Relaxed structures from a DFT study of C on Si's site next to Cl on C's site in SiC (P63mc)

They can include metastable forms and reference structures, such as a clean host or a free molecule. Learned potentials proposed many of the starting structures, and made any amorphous part.

A periodic cell (C200ClSi199, charge +2, net moment 1 μB), relaxed in DD-r2SCAN (15.1% exact exchange):
400
Lattice="15.3472 0 0 -7.6736 13.291 0 0 0 20.0951" pbc="T T T"
Si 4.59 2.648 0.012
Si 7.662 2.661 0.003
Si 6.134 5.319 0.003
Si 9.2 5.325 0.003
Si -4.604 7.985 0.009
Si -1.534 7.977 0
Si 1.532 7.976 -0.002
Si 7.675 7.992 0.012
Si -3.058 10.626 0.004
Si -0.002 10.632 0
Si -6.112 10.675 0.049
Si -4.627 13.247 0.049
Si -1.544 13.285 0.009
Cl 15.329 0.011 1.835
C 9.185 0.007 1.88
C 12.231 0.013 1.872
C 4.571 2.619 1.895
C 1.537 2.667 1.877
C 7.66 2.661 1.887
C 10.731 2.665 1.883
C 13.778 2.692 1.872
C -0.001 5.318 1.883
C 3.076 5.318 1.88
C 6.135 5.319 1.888
C 9.199 5.327 1.887
C 12.26 5.333 1.88
C -4.602 7.984 1.89
C -1.529 7.97 1.885
C 1.54 7.972 1.884
C 4.607 7.968 1.88
C 7.691 8.023 1.895
C -3.044 10.618 1.887
C 0.007 10.63 1.885
C 3.068 10.633 1.883
C 6.133 10.627 1.877
C -1.542 13.285 1.89
C -6.059 10.789 1.985
C -4.699 13.144 1.985
Si 3.04 1.708 2.55
Si 6.13 1.762 2.521
Si 9.192 1.778 2.517
Si 12.249 1.789 2.528
Si 4.599 4.416 2.52
Si 7.668 4.433 2.517
Si 10.73 4.442 2.517
Si -1.561 4.482 2.515
Si 1.552 4.465 2.518
Si -3.07 7.1 2.519
Si 0.004 7.094 2.516
Si 3.072 7.087 2.516
Si 6.149 7.1 2.52
Si 9.213 7.101 2.521
Si -4.565 9.747 2.537
Si -1.518 9.737 2.517
Si 1.532 9.741 2.516
Si 4.583 9.715 2.518
Si 7.714 9.805 2.55
Si -3.05 12.371 2.537
Si -0.01 12.4 2.519
Si 3.011 12.402 2.515
Si -0.02 2.09 2.602
Si 5.854 12.264 2.602
C -5.636 12.115 2.711
C -6.028 12.341 4.211
C 0.002 1.788 4.398
C 3.069 1.762 4.42
C 6.141 1.767 4.408
C 9.208 1.771 4.404
C 12.276 1.773 4.407
C -1.534 4.43 4.401
C 1.54 4.429 4.403
C 4.606 4.426 4.405
C 7.675 4.43 4.405
C 10.743 4.431 4.404
C -3.06 7.082 4.406
C 0.007 7.085 4.404
C 3.075 7.086 4.404
C 6.144 7.09 4.405
C 9.214 7.089 4.408
C -4.576 9.724 4.414
C -1.521 9.739 4.406
C 1.542 9.743 4.404
C 4.608 9.743 4.403
C 7.682 9.752 4.42
C -3.035 12.392 4.414
C 0.01 12.401 4.406
C 3.07 12.405 4.401
C 6.127 12.395 4.398
Si -7.623 13.262 4.928
Si 9.206 0.001 5.032
Si 12.26 0.01 5.045
Si 1.559 2.667 5.047
Si 4.612 2.656 5.032
Si 7.673 2.659 5.03
Si 10.733 2.664 5.032
Si 13.795 2.669 5.045
Si 0.004 5.319 5.031
Si 3.078 5.317 5.032
Si 6.142 5.314 5.028
Si 9.207 5.317 5.03
Si 12.276 5.317 5.032
Si -4.592 7.961 5.035
Si -1.527 7.97 5.031
Si 1.54 7.972 5.03
Si 4.608 7.967 5.032
Si 7.679 7.969 5.032
Si -6.104 10.61 5.015
Si -3.049 10.621 5.039
Si 0.008 10.629 5.031
Si 3.069 10.628 5.031
Si 6.143 10.608 5.047
Si -4.567 13.272 5.015
Si -1.517 13.287 5.035
C -7.643 13.274 6.833
C 9.214 -0.001 6.911
C -1.529 2.655 6.909
C 1.538 2.656 6.912
C 4.607 2.655 6.91
C 7.676 2.657 6.91
C 10.745 2.657 6.91
C -3.066 5.312 6.911
C 0.004 5.313 6.909
C 3.073 5.314 6.91
C 6.141 5.315 6.909
C 9.211 5.315 6.91
C -4.597 7.968 6.913
C -1.529 7.97 6.911
C 1.539 7.972 6.909
C 4.608 7.973 6.91
C 7.678 7.974 6.91
C -6.125 10.634 6.893
C -3.058 10.626 6.915
C 0.007 10.63 6.911
C 3.074 10.631 6.909
C 6.142 10.631 6.912
C -4.599 13.279 6.893
C -1.526 13.288 6.913
C 4.61 13.288 6.909
Si 1.547 0.877 7.521
Si 4.611 0.882 7.535
Si 7.678 0.886 7.544
Si 10.744 0.887 7.543
Si 13.83 0.876 7.512
Si 0.005 3.546 7.542
Si 3.077 3.544 7.543
Si 6.143 3.543 7.541
Si 9.208 3.544 7.542
Si 12.277 3.543 7.543
Si -1.532 6.201 7.542
Si 1.539 6.202 7.541
Si 4.608 6.2 7.542
Si 7.677 6.2 7.541
Si 10.745 6.198 7.544
Si -3.063 8.855 7.544
Si 0.005 8.858 7.542
Si 3.072 8.858 7.541
Si 6.143 8.854 7.543
Si 9.216 8.857 7.535
Si -4.592 11.512 7.538
Si -1.526 11.516 7.544
Si 1.538 11.517 7.542
Si 4.605 11.514 7.542
Si 7.687 11.513 7.521
C 1.537 0.881 9.411
C 4.605 0.883 9.423
C 7.677 0.886 9.43
C 10.747 0.885 9.427
C 13.825 0.879 9.405
C 0.003 3.543 9.425
C 3.072 3.543 9.428
C 6.141 3.543 9.429
C 9.21 3.543 9.429
C 12.281 3.541 9.427
C -1.533 6.2 9.428
C 1.537 6.201 9.428
C 4.606 6.201 9.428
C 7.675 6.202 9.429
C 10.745 6.2 9.43
C -3.066 8.858 9.43
C 0.003 8.859 9.429
C 3.072 8.859 9.428
C 6.141 8.86 9.428
C 9.211 8.861 9.423
C -4.6 11.516 9.424
C -1.531 11.517 9.43
C 1.538 11.518 9.428
C 4.607 11.517 9.425
C 7.679 11.52 9.411
Si 6.141 -0.001 10.049
Si 9.21 -0.001 10.05
Si -1.531 2.654 10.04
Si 1.537 2.655 10.043
Si 4.607 2.656 10.048
Si 10.744 2.658 10.049
Si -3.068 5.315 10.05
Si 0.002 5.316 10.048
Si 3.072 5.316 10.05
Si -4.602 7.973 10.049
Si 1.537 7.974 10.05
Si 4.606 7.973 10.05
Si 7.677 7.973 10.048
Si -6.135 10.632 10.043
Si -3.065 10.63 10.049
Si 3.071 10.631 10.048
Si 6.143 10.632 10.043
Si -7.668 13.288 10.04
Si -4.602 13.288 10.043
Si 4.61 13.289 10.04
Si 7.675 2.658 10.051
Si 6.14 5.316 10.051
Si 9.209 5.316 10.051
Si -1.532 7.973 10.051
Si 0.003 10.631 10.051
C 0.001 -0.001 11.925
C 3.069 0 11.929
C 6.138 0.001 11.932
C 9.207 0.001 11.932
C 12.28 0.001 11.926
C -1.534 2.656 11.926
C 1.535 2.656 11.928
C 4.605 2.658 11.932
C 7.673 2.659 11.934
C 10.742 2.659 11.931
C -3.07 5.317 11.932
C 0.001 5.316 11.93
C 3.071 5.316 11.933
C 6.139 5.316 11.935
C 9.207 5.317 11.934
C -4.605 7.975 11.932
C -1.535 7.974 11.933
C 1.536 7.974 11.933
C 4.605 7.974 11.933
C 7.674 7.975 11.932
C -6.139 10.633 11.929
C -3.069 10.633 11.932
C 0 10.633 11.933
C 3.07 10.632 11.93
C 6.141 10.634 11.928
Si 0 1.771 12.552
Si 3.071 1.772 12.556
Si 6.138 1.772 12.561
Si 9.206 1.773 12.559
Si 12.276 1.773 12.552
Si -1.536 4.432 12.553
Si 1.535 4.431 12.555
Si 4.605 4.429 12.562
Si 7.673 4.431 12.562
Si 10.741 4.432 12.559
Si -3.07 7.09 12.56
Si 0 7.089 12.559
Si 3.07 7.088 12.56
Si 6.14 7.089 12.562
Si 9.208 7.089 12.561
Si -4.603 9.746 12.556
Si -1.534 9.747 12.56
Si 1.534 9.746 12.559
Si 4.604 9.746 12.555
Si 7.674 9.746 12.556
Si -6.139 12.405 12.554
Si -3.069 12.404 12.556
Si -0.002 12.405 12.56
Si 3.068 12.405 12.553
Si 6.139 12.405 12.552
C -0.003 1.774 14.449
C 3.068 1.773 14.449
C 12.273 1.775 14.444
C -1.538 4.436 14.444
C 1.533 4.433 14.447
C -0.002 7.091 14.45
C -4.605 9.748 14.449
C 1.532 9.747 14.45
C 4.601 9.747 14.447
C 7.672 9.748 14.449
C -3.071 12.405 14.449
C 3.063 12.405 14.444
C 6.136 12.407 14.449
C 6.136 1.773 14.454
C 9.204 1.774 14.451
C 4.603 4.429 14.455
C 7.671 4.432 14.453
C 10.739 4.433 14.451
C -3.073 7.092 14.452
C 3.068 7.089 14.451
C 6.139 7.09 14.455
C 9.206 7.091 14.454
C -1.537 9.748 14.451
C -6.142 12.407 14.451
C -0.005 12.406 14.452
Si 3.072 0 15.059
Si 6.134 0.002 15.073
Si 9.202 0.002 15.066
Si 12.266 0.001 15.052
Si 15.343 0.002 15.057
Si -1.541 2.667 15.052
Si 1.534 2.664 15.057
Si 4.603 2.657 15.073
Si 7.669 2.66 15.072
Si 10.736 2.662 15.065
Si -0.003 5.32 15.063
Si 3.068 5.318 15.068
Si 6.138 5.317 15.073
Si 9.204 5.319 15.072
Si 12.273 5.321 15.066
Si -1.537 7.977 15.069
Si 1.533 7.976 15.068
Si 4.602 7.975 15.068
Si 7.674 7.976 15.073
Si 10.739 7.978 15.073
Si -6.138 10.631 15.059
Si -3.07 10.633 15.068
Si -0.003 10.634 15.069
Si 3.065 10.633 15.063
Si 6.134 10.63 15.057
C 12.258 0.001 16.939
C -1.545 2.675 16.939
C 1.532 2.668 16.947
C -6.136 10.633 16.949
C 6.129 10.631 16.947
C -4.603 13.288 16.949
C 6.129 0.002 16.964
C 9.198 0.002 16.954
C 15.339 0.005 16.975
C 4.598 2.654 16.966
C 7.666 2.661 16.959
C 10.734 2.663 16.953
C -0.004 5.321 16.952
C 3.066 5.319 16.956
C 6.136 5.318 16.961
C 9.202 5.322 16.959
C 12.271 5.325 16.954
C -1.538 7.978 16.956
C 1.532 7.976 16.955
C 4.601 7.976 16.956
C 7.674 7.982 16.966
C 10.736 7.982 16.964
C -3.072 10.634 16.957
C -0.004 10.634 16.956
C 3.064 10.634 16.952
Si 1.561 0.904 17.539
Si 13.768 0.912 17.524
Si 7.671 11.488 17.539
Si 4.595 0.882 17.599
Si 7.663 0.889 17.584
Si 10.724 0.893 17.573
Si 6.132 3.546 17.589
Si -0.006 3.554 17.567
Si 3.07 3.551 17.58
Si 9.198 3.55 17.583
Si 12.262 3.557 17.573
Si -1.54 6.208 17.579
Si 1.532 6.206 17.579
Si 4.602 6.204 17.581
Si 7.669 6.207 17.589
Si 10.735 6.21 17.584
Si -3.071 8.862 17.584
Si -0.003 8.862 17.582
Si 3.065 8.861 17.579
Si 6.134 8.857 17.58
Si 9.208 8.871 17.599
Si -4.603 11.518 17.579
Si -1.537 11.519 17.584
Si 1.528 11.521 17.579
Si 4.593 11.519 17.567
C 13.767 0.912 19.432
C 1.543 0.895 19.455
C 4.572 0.87 19.512
C 7.658 0.889 19.476
C 10.727 0.893 19.469
C -0.008 3.549 19.467
C 3.061 3.543 19.476
C 6.124 3.542 19.484
C 9.197 3.551 19.477
C 12.264 3.555 19.469
C -1.54 6.205 19.473
C 1.532 6.203 19.473
C 4.601 6.205 19.473
C 7.668 6.217 19.484
C 10.732 6.215 19.476
C -3.069 8.861 19.476
C -0.001 8.861 19.475
C 3.067 8.863 19.473
C 6.136 8.868 19.476
C 9.206 8.897 19.512
C -4.599 11.516 19.473
C -1.535 11.519 19.476
C 1.53 11.522 19.473
C 4.596 11.524 19.467
C 7.67 11.507 19.455
Si 15.322 0.015 19.667
Si 9.189 0.002 20.089
Si -1.549 2.689 20.07
Si 1.526 2.677 20.077
Si 10.728 2.667 20.092
Si -0.004 5.328 20.089
Si 3.068 5.321 20.09
Si 12.266 5.332 20.089
Si 4.599 7.974 20.09
Si 3.057 10.631 20.089
Si 6.118 10.631 20.077
Si 4.57 13.288 20.07

A periodic cell (C200ClSi199, charge +1), relaxed in DD-r2SCAN (15.1% exact exchange):
400
Lattice="15.3472 0 0 -7.6736 13.291 0 0 0 20.0951" pbc="T T T"
Si 6.137 0 0.003
Si 9.209 0 0.003
Si -4.608 7.983 0.002
Si -1.536 7.984 -0.002
Si 1.536 7.984 -0.002
Si 4.607 7.983 0.002
Si 7.673 7.978 0.001
Si -6.139 10.638 0.013
Si -3.072 10.636 0.004
Si 0 10.637 0.001
Si 3.071 10.636 0.004
Si 6.139 10.638 0.013
Si -4.61 13.289 0.009
Si 4.609 13.289 0.009
C 0 0.008 1.86
C 3.048 0.001 1.911
C 6.132 0.001 1.89
C 9.214 0.001 1.89
C 12.298 0.001 1.911
C 1.548 2.679 1.861
C 4.602 2.663 1.884
C 7.673 2.66 1.884
C 10.745 2.663 1.884
C 13.799 2.679 1.861
C -3.074 5.327 1.881
C 0 5.328 1.885
C 3.074 5.327 1.881
C 6.14 5.319 1.883
C 9.207 5.319 1.883
C -4.611 7.984 1.886
C -1.537 7.983 1.884
C 1.537 7.983 1.884
C 4.61 7.984 1.886
C 7.673 7.974 1.881
C -3.077 10.638 1.888
C 0 10.637 1.886
C 3.076 10.638 1.888
C -6.149 10.65 1.902
C 6.149 10.65 1.902
Si 0 1.788 2.192
Si 3.08 1.772 2.506
Si 6.14 1.772 2.51
Si 9.206 1.772 2.51
Si 12.267 1.772 2.506
Si 4.609 4.438 2.51
Si 7.673 4.432 2.513
Si 10.737 4.438 2.51
Si -1.541 4.46 2.495
Si 1.54 4.46 2.495
Si -3.076 7.106 2.511
Si 0 7.109 2.511
Si 3.076 7.106 2.511
Si 6.141 7.092 2.515
Si 9.205 7.092 2.515
Si 7.673 9.739 2.526
Si -4.615 9.756 2.531
Si -1.539 9.758 2.515
Si 1.538 9.758 2.515
Si 4.614 9.756 2.531
Si -3.08 12.405 2.521
Si 0 12.407 2.516
Si 3.08 12.405 2.521
Si -6.172 12.413 2.572
Si 6.172 12.413 2.572
Cl 0 1.722 4.425
C 3.079 1.785 4.404
C 6.142 1.769 4.401
C 9.205 1.769 4.401
C 12.267 1.785 4.404
C 4.607 4.436 4.404
C 7.673 4.427 4.404
C 10.74 4.436 4.404
C -1.544 4.475 4.394
C 1.544 4.475 4.394
C -3.076 7.111 4.401
C 0 7.106 4.402
C 3.076 7.111 4.401
C 6.138 7.083 4.405
C 9.208 7.083 4.405
C 7.673 9.71 4.401
C -4.625 9.755 4.415
C -1.541 9.761 4.405
C 1.54 9.761 4.405
C 4.624 9.755 4.415
C -3.117 12.413 4.407
C 0 12.411 4.405
C 3.117 12.413 4.407
C -6.289 12.424 4.491
C 6.288 12.424 4.491
Si 4.64 2.667 5.032
Si 7.673 2.657 5.027
Si 10.707 2.667 5.032
Si 6.145 5.322 5.029
Si 9.201 5.322 5.029
Si 0 5.353 5.036
Si 3.103 5.365 5.03
Si 12.244 5.365 5.03
Si -1.54 7.994 5.027
Si 1.54 7.994 5.027
Si 4.618 7.993 5.029
Si 7.673 7.965 5.029
Si 10.729 7.993 5.029
Si -3.093 10.633 5.028
Si 0 10.639 5.027
Si 3.092 10.633 5.028
Si -4.678 13.278 5.045
Si -1.553 13.287 5.027
Si 1.552 13.287 5.027
Si 4.677 13.278 5.045
Si 1.797 2.837 5.128
Si 13.549 2.837 5.128
Si 6.201 10.647 5.066
Si 9.145 10.647 5.066
C 7.673 12.519 5.309
C 7.673 13.222 6.755
C 6.134 -0.001 6.907
C 9.212 -0.001 6.907
C 1.543 2.668 6.915
C 4.608 2.658 6.91
C 7.673 2.655 6.908
C 10.738 2.658 6.91
C 13.803 2.668 6.915
C 0 5.326 6.907
C 3.073 5.321 6.911
C 6.139 5.312 6.912
C 9.207 5.312 6.912
C 12.274 5.321 6.911
C -1.536 7.979 6.908
C 1.535 7.979 6.908
C 4.604 7.969 6.912
C 7.673 7.965 6.914
C 10.743 7.969 6.912
C -6.121 10.603 6.933
C -3.069 10.633 6.91
C 0 10.635 6.909
C 3.068 10.633 6.91
C 6.121 10.603 6.933
C -4.608 13.286 6.909
C 4.607 13.286 6.909
Si 1.507 0.845 7.481
Si 13.84 0.845 7.481
Si 4.601 0.881 7.538
Si 7.673 0.881 7.536
Si 10.746 0.881 7.538
Si 6.145 3.544 7.544
Si 9.201 3.544 7.544
Si 0 3.564 7.538
Si -1.54 6.214 7.542
Si 1.54 6.214 7.542
Si 4.611 6.207 7.544
Si 7.673 6.2 7.544
Si 10.735 6.207 7.544
Si 6.137 8.849 7.549
Si 9.21 8.849 7.549
Si -3.075 8.863 7.54
Si 0 8.865 7.54
Si 3.074 8.863 7.54
Si -4.608 11.503 7.543
Si -1.537 11.516 7.538
Si 1.536 11.516 7.538
Si 4.608 11.503 7.543
Si 7.673 11.493 7.473
Si 3.097 3.557 7.564
Si 12.25 3.557 7.564
C 1.517 0.874 9.385
C 4.6 0.884 9.424
C 7.673 0.883 9.425
C 10.746 0.884 9.424
C 13.83 0.874 9.385
C 0 3.544 9.414
C 3.069 3.541 9.434
C 6.139 3.54 9.43
C 9.208 3.54 9.43
C 12.277 3.541 9.434
C -1.536 6.202 9.427
C 1.535 6.202 9.427
C 4.604 6.198 9.431
C 7.673 6.196 9.432
C 10.743 6.198 9.431
C 6.139 8.849 9.436
C 9.208 8.849 9.436
C -3.071 8.858 9.429
C 0 8.86 9.428
C 3.07 8.858 9.429
C -4.605 11.514 9.428
C -1.536 11.517 9.427
C 1.535 11.517 9.427
C 4.604 11.514 9.428
C 7.673 11.504 9.408
Si 1.529 2.644 10.033
Si 13.817 2.644 10.033
Si 0 5.318 10.048
Si -3.071 10.631 10.049
Si 0 10.633 10.049
Si 3.071 10.631 10.049
Si 6.146 10.628 10.041
Si 9.2 10.628 10.041
Si -4.613 13.285 10.033
Si -1.536 13.288 10.047
Si 1.536 13.288 10.047
Si 4.612 13.285 10.033
Si 7.673 13.266 10.029
Si 4.607 2.652 10.053
Si 7.673 2.653 10.051
Si 10.739 2.652 10.053
Si -3.07 5.318 10.054
Si 3.07 5.318 10.054
Si 6.139 5.313 10.053
Si 9.207 5.313 10.053
Si -1.536 7.977 10.05
Si 1.535 7.977 10.05
Si 4.605 7.972 10.053
Si 7.673 7.968 10.055
Si 10.742 7.972 10.053
C 3.064 0 11.921
C 6.138 -0.001 11.931
C 9.209 -0.001 11.931
C 12.282 0 11.921
C 1.533 2.652 11.918
C 4.604 2.656 11.933
C 7.673 2.656 11.933
C 10.743 2.656 11.933
C 13.814 2.652 11.918
C -3.069 5.315 11.933
C 0 5.314 11.928
C 3.069 5.315 11.933
C 6.138 5.314 11.935
C 9.208 5.314 11.935
C -4.603 7.971 11.936
C -1.535 7.974 11.933
C 1.534 7.974 11.933
C 4.603 7.971 11.936
C 7.673 7.97 11.938
C -3.07 10.631 11.932
C 0 10.632 11.933
C 3.069 10.631 11.932
C 6.139 10.629 11.93
C 9.208 10.629 11.93
C 7.673 13.286 11.919
Si 0 1.764 12.55
Si 3.068 1.768 12.554
Si 6.139 1.77 12.561
Si 9.208 1.77 12.561
Si 12.279 1.768 12.554
Si -1.535 4.426 12.554
Si 1.534 4.426 12.554
Si 4.604 4.428 12.561
Si 7.673 4.428 12.563
Si 10.742 4.428 12.561
Si -3.069 7.088 12.562
Si 0 7.088 12.559
Si 3.069 7.088 12.562
Si 6.138 7.087 12.564
Si 9.208 7.087 12.564
Si -4.606 9.746 12.56
Si -1.535 9.747 12.561
Si 1.535 9.747 12.561
Si 4.605 9.746 12.56
Si 7.673 9.745 12.56
Si -6.141 12.401 12.553
Si -3.072 12.404 12.555
Si 0 12.404 12.56
Si 3.072 12.404 12.555
Si 6.14 12.401 12.553
C 0 1.771 14.443
C 3.069 1.771 14.446
C 12.278 1.771 14.446
C -1.535 4.429 14.445
C 1.534 4.429 14.445
C 0 7.089 14.449
C -6.139 12.405 14.446
C -3.071 12.406 14.447
C 3.07 12.406 14.447
C 6.139 12.405 14.446
C 6.139 1.772 14.451
C 9.208 1.772 14.451
C 4.604 4.43 14.451
C 7.673 4.43 14.452
C 10.743 4.43 14.451
C -3.069 7.089 14.451
C 3.069 7.089 14.451
C 6.138 7.088 14.454
C 9.208 7.088 14.454
C -4.604 9.747 14.451
C -1.535 9.748 14.452
C 1.534 9.748 14.452
C 4.604 9.747 14.451
C 7.673 9.746 14.451
C 0 12.406 14.451
Si 3.069 -0.001 15.066
Si 6.138 0 15.071
Si 9.209 0 15.071
Si 12.278 -0.001 15.066
Si -1.535 2.657 15.062
Si 1.534 2.657 15.062
Si 4.604 2.657 15.067
Si 7.673 2.658 15.071
Si 10.742 2.657 15.067
Si -3.07 5.317 15.066
Si 0 5.317 15.063
Si 3.069 5.317 15.066
Si 6.139 5.316 15.071
Si 9.208 5.316 15.071
Si -4.605 7.976 15.072
Si -1.535 7.976 15.07
Si 1.535 7.976 15.07
Si 4.604 7.976 15.072
Si 7.673 7.975 15.073
Si -6.139 10.633 15.068
Si -3.071 10.634 15.07
Si 0 10.634 15.072
Si 3.07 10.634 15.07
Si 6.138 10.633 15.068
Si -7.674 13.289 15.063
C 0 0.001 16.952
C 3.07 0.001 16.953
C 6.137 0.001 16.958
C 9.209 0.001 16.958
C 12.277 0.001 16.953
C -1.536 2.661 16.95
C 1.536 2.661 16.95
C 4.605 2.658 16.954
C 7.673 2.658 16.957
C 10.742 2.658 16.954
C -3.07 5.32 16.952
C 0 5.321 16.95
C 3.07 5.32 16.952
C 6.139 5.317 16.956
C 9.208 5.317 16.956
C -4.605 7.978 16.957
C -1.535 7.978 16.956
C 1.535 7.978 16.956
C 4.605 7.978 16.957
C 7.673 7.977 16.959
C -6.138 10.635 16.955
C -3.071 10.636 16.957
C 0 10.636 16.957
C 3.07 10.636 16.957
C 6.138 10.635 16.955
Si 1.537 0.886 17.57
Si 4.603 0.886 17.584
Si 7.673 0.886 17.585
Si 10.744 0.886 17.584
Si 13.81 0.886 17.57
Si 3.074 3.55 17.57
Si 6.14 3.546 17.581
Si 9.207 3.546 17.581
Si 12.272 3.55 17.57
Si 0 3.55 17.566
Si -1.536 6.207 17.578
Si 1.535 6.207 17.578
Si 4.606 6.207 17.581
Si 7.673 6.205 17.583
Si 10.741 6.207 17.581
Si -3.071 8.864 17.584
Si 0 8.864 17.583
Si 3.07 8.864 17.584
Si 6.139 8.865 17.586
Si 9.208 8.865 17.586
Si -4.606 11.521 17.585
Si -1.536 11.52 17.585
Si 1.535 11.52 17.585
Si 4.605 11.521 17.585
Si 7.673 11.516 17.576
C 1.535 0.891 19.467
C 4.599 0.887 19.482
C 7.673 0.886 19.478
C 10.748 0.887 19.482
C 13.811 0.891 19.467
C 6.139 3.546 19.474
C 9.207 3.546 19.474
C 0 3.553 19.463
C 3.079 3.555 19.464
C 12.268 3.555 19.464
C -1.536 6.208 19.473
C 1.536 6.208 19.473
C 4.607 6.209 19.473
C 7.673 6.205 19.473
C 10.74 6.209 19.473
C -3.072 8.865 19.476
C 0 8.865 19.475
C 3.071 8.865 19.476
C 6.14 8.868 19.479
C 9.207 8.868 19.479
C -4.608 11.523 19.48
C -1.537 11.521 19.477
C 1.536 11.521 19.477
C 4.607 11.523 19.48
C 7.673 11.515 19.469
Si 1.55 2.673 20.043
Si 13.796 2.673 20.043
Si 4.609 2.66 20.09
Si 7.673 2.659 20.093
Si 10.738 2.66 20.09
Si -3.075 5.329 20.087
Si 0 5.329 20.084
Si 3.074 5.329 20.087
Si 6.14 5.32 20.093
Si 9.206 5.32 20.093
Si 7.673 13.278 20.053
